G₀W₀@r2SCAN predicts that rutile germanium oxide (start: r²SCAN, carriers: holes) has a G0W0 hole effective mass along the lightest direction of 1.26 m_0, a one-shot GW effective mass of holes in the heaviest direction of 1.87 m_0, an assured hole DOS mass mdh from single-shot GW of 1.41 m_0, a G0W0 Fermi surface complexity factor for holes of 1.0 and an assured Nv*K* for holes from single-shot GW of 1.0.